First-principles data

rVV10 gives a nanosheet of triclinic MnS5F (P1) (number of layers: 1) an average nearest-neighbour interatomic distance of 2.051 Å, a z_max − z_min of the atomic positions of 4.923 Å, a cell length a of 4.246 Å and a lattice parameter b of 4.703 Å.
r²SCAN predicts that a (110)-oriented surface of tetragonal Ga2SiS (I-42d) (slab thickness = 11.7 Å) has a surface energy per unit area of 0.76 J/m^2.
optB88-vdW predicts that a (10-11)-oriented surface of rhombohedral Co3Cu2 (R-3m) (slab thickness = 4.3 Å) (remark: doubtful: it includes the strain energy of another functional's geometry) has a surface energy per unit area of 2.48 J/m^2.
LDA gives a (110)-oriented surface of monoclinic Sc6S5 (C2/m) (slab thickness = 5.2 Å) (remark: doubtful: it includes the strain energy of another functional's geometry) a surface energy per unit area of 1.41 J/m^2.
LDA predicts that P substituting for Se in Cu3AsSe4 (P-43m) (1 in 16) (remark: doubtful: it includes the strain energy of another functional's geometry) has a ΔE_sub of 0.52 eV.
r²SCAN predicts that a (110)-oriented surface of tetragonal Ti4MnRh3 (P4/mmm) (slab thickness = 4.2 Å) has a N(E) within ~0.2 eV of E_F of 0.777 states/eV per atom.
GW (G₀W₀@r2SCAN) gives a Sb dopant on a Se site (Sb_Se) (next to 5 Ba and 1 Ca) in orthorhombic ordered Ba0.75Ca0.25Se (Cmmm) (on 1 of 16 sublattice sites) (remark: doubtful) a calculated widest band gap in the vicinity of the Fermi level of 1.036 eV.
PBEsol gives Zr6FeGa2 (P-62m) a volume per atom of 19.1 Å³/atom.
DSH predicts that a N dopant on an O site (N_O) (next to 2 Sc) in orthorhombic La3ScO6 (Amm2) (on 1 of 18 sublattice sites) has a calculated widest band gap in the vicinity of the Fermi level of 3.593 eV, a calculated energy separation between the highest filled and lowest empty states of 3.593 eV, a total spin moment m_s of the cell of 1 μB and a largest single-site spin moment (m_max) of 0.739 μB.
r2SCAN+rVV10 gives a Cr dopant on a Se site (Cr_Se) (site 2 of 2) in γ-InSe (R3m) (on 1 of 14 sublattice sites) a total spin moment m_s of the cell of 4 μB and a largest single-site spin moment (m_max) of 4.122 μB.
HSE06 gives a (001)-oriented surface of orthorhombic SrMg2Pt (Cmcm) (slab thickness = 8.1 Å) a N(E) within ~0.2 eV of E_F of 0.492 states/eV per atom.
r²SCAN gives Mn substituting for Ru in RuIr2Cu2Al4 (C2) (1 in 4) a N(E) within ~0.4 eV of E_F of 0.555 states/eV per atom, a near-E_F spin polarization of 3.63 %, a total spin moment m_s of the cell of 4.025 μB and a largest single-site spin moment (m_max) of 2.778 μB.
mBEEF predicts that cubic CaPtP (P213) (remark: doubtful: the average over energy may be far from the value at the Fermi level itself, and can even change the other way) has a N(E) within ~0.4 eV of E_F of 0.310 states/eV per atom.
LDA gives tetragonal Y5PtAu4 (P4/mmm) (remark: doubtful: it includes the strain energy of another functional's geometry) a ΔH_f of -0.93 eV/atom.
PBEsol predicts that monoclinic ordered LiTe0.5S1.5 (P21/c) has a shortest nearest-neighbor distance of 2.371 Å.
r2SCAN0 gives a neutral Sc-on-In antisite (Sc_In) (site 1 of 3) in tetragonal YSc2In3N6 (P4mm) (simulation box of 48 atoms) a calculated widest band gap in the vicinity of the Fermi level of 2.450 eV and a calculated energy separation between the highest filled and lowest empty states of 2.450 eV.
HISS predicts that a (001)-oriented surface of monoclinic EuGa (C2/m) (slab thickness = 5.2 Å) has a magnetic moment per atom of 3.69 μ_B/atom.
r²SCAN predicts that a (110)-oriented surface of orthorhombic MgGa (Cmcm) (slab thickness = 11.0 Å) has a surface energy per unit area of 0.74 J/m^2.
GAM gives the (110) surface of K2MnHgCl6 (P-1) (7.2 Å film) (remark: not the ground state; doubtful: it includes the strain energy of another functional's geometry) a surface energy per unit area of 0.06 J/m^2.
r2SCAN+SOC predicts that a (010)-oriented surface of orthorhombic Ti3Ge (Cmcm) (slab thickness = 9.1 Å) (remark: doubtful: it includes the strain energy of another functional's geometry) has a surface energy per unit area of 1.84 J/m^2.
LDA gives a neutral Te-on-Hg antisite (Te_Hg) in rhombohedral ordered Hg0.5Mg0.5Te (R3m) (28 atoms per supercell, pure elements as reference) (remark: doubtful) a defect formation enthalpy ΔH_f of 1.60 eV.
HSE06 predicts that a neutral N interstitial in CaAg2Ga2 (P4/nmm) (30-atom cell) has a N(E) within ~0.4 eV of E_F of 0.329 states/eV per atom.
vdW-DF2 gives Sr substituting for Ba (12-fold site) in BaGe3 (I4/mmm) (1 in 8) (remark: doubtful: it includes the strain energy of another functional's geometry) a ΔE_sub of 0.11 eV.
LDA+U gives NiCO5 (P1) (remark: doubtful: the run may have ended in a false, metastable or unconverged electronic or spin state) a calculated energy band gap of 0.52 eV.
r²SCAN gives rhombohedral Cs4RbCuSb2 (R-3m) an electron band mass of 0.23 m₀.
HISS+SOC gives the (110) surface of ZnGaBi (F-43m) (4.6 Å film) a calculated energy band gap of 0.00 eV.
r²SCAN predicts that a (100)-oriented surface of monoclinic TiNbSi4 (C2/m) (slab thickness = 6.8 Å) has a N(E) within ~0.2 eV of E_F of 0.489 states/eV per atom.
rev-vdW-DF2 gives trigonal TeP2O6ClF (P3) (remark: doubtful: two programs disagree under rev-vdW-DF2) a hole eff. mass (directional harmonic avg.) of 2.530 m₀.
HSE06 gives monoclinic Ir2MnTe6 (C2/m) a magnetic moment per atom of 0.37 μ_B/atom.
r²SCAN gives a (100)-oriented surface of monoclinic K2CaBr4 (C2/m) (slab thickness = 12.2 Å) an electron affinity χ of 1.38 eV.
optPBE-vdW gives Zn5SSe2Te2 (I-4m2) (remark: doubtful: it includes the strain energy of another functional's geometry) a ΔH_f of -0.63 eV/atom.
r²SCAN predicts that Pd6NiIn5 (Immm) has a ΔH_f of -0.47 eV/atom.